Calculated properties

InAlSe2 (P-1) by r2SCAN → volume per atom 28.1 Å^3/atom
BaRh2In (R-3m, No. 166) by r2SCAN → volume per atom 25.9 Å^3/atom